| Formula | Space group | Method | Result |
|---|---|---|---|
| GaNi$_4$Pt$_2$ | P1 | r2SCAN | orbital-resolved DOS at E$_F$ for Ni 3d (eV⁻¹ per Ni atom) 0.87; orbital-resolved DOS at E$_F$ for Pt 5d (eV⁻¹ per Pt atom) 0.50; orbital-resolved DOS at E$_F$ for Ga 4s (eV⁻¹ per Ga atom) 0.063; orbital-resolved DOS at E$_F$ for Ga 4p (eV⁻¹ per Ga atom) 0.22 |
| Sc6Hf2Zr | P-6m2 | r2SCAN | orbital-resolved DOS at E$_F$ for Sc 3d (eV⁻¹ per Sc atom) 0.75; orbital-resolved DOS at E$_F$ for Hf 5d (eV⁻¹ per Hf atom) 0.88; orbital-resolved DOS at E$_F$ for Zr 4d (eV⁻¹ per Zr atom) 1.14 |
| Bi$_{12}$LaPt$_4$ | Im$\bar{3}$ | r2SCAN+rVV10 | orbital-resolved DOS at E$_F$ for La 5d (eV⁻¹ per La atom) 1.28; orbital-resolved DOS at E$_F$ for La 4f (eV⁻¹ per La atom) 0.14; orbital-resolved DOS at E$_F$ for Pt 5d (eV⁻¹ per Pt atom) 0.36; orbital-resolved DOS at E$_F$ for Bi 6s (eV⁻¹ per Bi atom) 0.072; orbital-resolved DOS at E$_F$ for Bi 6p (eV⁻¹ per Bi atom) 0.47 |
| Mn$_2$NRuZn | P4/mmm | r2SCAN | orbital-resolved DOS at E$_F$ for Mn 3d (eV⁻¹ per Mn atom) 0.49; orbital-resolved DOS at E$_F$ for Ru 4d (eV⁻¹ per Ru atom) 1.37; orbital-resolved DOS at E$_F$ for Zn 3d (eV⁻¹ per Zn atom) 0.011; orbital-resolved DOS at E$_F$ for N 2p (eV⁻¹ per N atom) 0.30 |
| SY$_6$Zn$_2$ | P2$_1$/c | r2SCAN | orbital-resolved DOS at E$_F$ for Y 4d (eV⁻¹ per Y atom) 0.62; orbital-resolved DOS at E$_F$ for Zn 3d (eV⁻¹ per Zn atom) 0.008; orbital-resolved DOS at E$_F$ for S 3p (eV⁻¹ per S atom) 0.022 |
| Pt$_4$Y$_2$Zn$_5$ | Fmmm | r2SCAN | orbital-resolved DOS at E$_F$ for Y 4d (eV⁻¹ per Y atom) 0.76; orbital-resolved DOS at E$_F$ for Pt 5d (eV⁻¹ per Pt atom) 0.13; orbital-resolved DOS at E$_F$ for Zn 3d (eV⁻¹ per Zn atom) 0.009 |
| ErGa$_2$ | P6/mmm | r2SCAN | orbital-resolved DOS at E$_F$ for Er 5d (eV⁻¹ per Er atom) 0.66; orbital-resolved DOS at E$_F$ for Ga 4s (eV⁻¹ per Ga atom) 0.012; orbital-resolved DOS at E$_F$ for Ga 4p (eV⁻¹ per Ga atom) 0.16 |
| Ba$_4$LaNb$_3$O$_{12}$ | Fmm2 | r2SCAN | orbital-resolved DOS at E$_F$ for Ba 5d (eV⁻¹ per Ba atom) 0.035; orbital-resolved DOS at E$_F$ for La 5d (eV⁻¹ per La atom) 0.15; orbital-resolved DOS at E$_F$ for La 4f (eV⁻¹ per La atom) 0.017; orbital-resolved DOS at E$_F$ for Nb 4d (eV⁻¹ per Nb atom) 0.75; orbital-resolved DOS at E$_F$ for O 2p (eV⁻¹ per O atom) 0.037 |
| Al$_7$Zn$_5$ | Pmm2 | r2SCAN | orbital-resolved DOS at E$_F$ for Zn 3d (eV⁻¹ per Zn atom) 0.014; orbital-resolved DOS at E$_F$ for Al 3p (eV⁻¹ per Al atom) 0.27 |
| Al$_4$Au$_3$Ca$_2$Ge$_2$ | Cmmm | r2SCAN | orbital-resolved DOS at E$_F$ for Ca 3d (eV⁻¹ per Ca atom) 0.30; orbital-resolved DOS at E$_F$ for Au 5d (eV⁻¹ per Au atom) 0.062; orbital-resolved DOS at E$_F$ for Al 3p (eV⁻¹ per Al atom) 0.31; orbital-resolved DOS at E$_F$ for Ge 4s (eV⁻¹ per Ge atom) 0.043; orbital-resolved DOS at E$_F$ for Ge 4p (eV⁻¹ per Ge atom) 0.29 |
| Pt$_2$RhZn$_8$ | Immm | r2SCAN | orbital-resolved DOS at E$_F$ for Rh 4d (eV⁻¹ per Rh atom) 0.52; orbital-resolved DOS at E$_F$ for Pt 5d (eV⁻¹ per Pt atom) 0.20; orbital-resolved DOS at E$_F$ for Zn 3d (eV⁻¹ per Zn atom) 0.007 |
| Mo2Co6P3 | Pmmn | r2SCAN | orbital-resolved DOS at E$_F$ for Mo 4d (eV⁻¹ per Mo atom) 0.86; orbital-resolved DOS at E$_F$ for Co 3d (eV⁻¹ per Co atom) 0.89; orbital-resolved DOS at E$_F$ for P 3p (eV⁻¹ per P atom) 0.088 |